First-principles data

Calculations on aqueous Ge-Si scission with HF2⁻ as the etching species (Ge(OH)3-SiH3 cluster for SiGe) (microsolvated by 3 extra waters, 1 mol/L etchant, associative route) with LC-ωPBE-D3(BJ)/SMD//B3LYP-D4 (remark: this method missed its lab check; the change with temperature is unreliable; ωB97M-V's barriers for Ge and SiGe are far above those from measured etch rates) yield a common logarithm of the transition-state theory (TST) rate per bond per second in 1 molar etchant at 80 °C of -13.8.
With ωB97M-V/C-PCM//B3LYP-D4, we obtain for the aqueous cleavage of the Si-O bond of Si(OSiH3)2F-OSiH3 (a cluster model of SiO2) by water (helped by F⁻) (3 further explicit waters, etchant at 1 mol/L, associative path) (remark: this method missed its lab check; the change with temperature is unreliable) a common logarithm of the transition-state theory (TST) rate per bond per second in 1 molar etchant at 80 °C of 4.0.